Simulation summary

hybrid DFT (HSE06) gives β-gallium(III) nitride a calculated band gap E<sub>g</sub> of 2.59 eV. As measured, it has a band gap of 3.3 eV (zincblende, low temperature). DFT (PBEsol) predicts that ZnCdGeSiO6 (R3) (remark: doubtful) has a directionally averaged hole effective mass (harmonic mean) of 2.202 m0. PET-OMat-S (machine-learned potential) gives CrVO4-type PVO4 (Cmcm) (-2.25% biaxial strain in the (001) plane, other dimensions held) an E<sub>strain</sub> of 10.64 meV/atom and a mean biaxial stress (tension positive) of -7.043 GPa. GW (G0W0 from PBE) gives cubic cesium iodide (Fm-3m) a calculated E<sub>g</sub> (direct) of 5.990 eV. Measurements on CsI (B2 (CsCl type), Pm-3m) find a band gap of 6.4 eV (at zero pressure).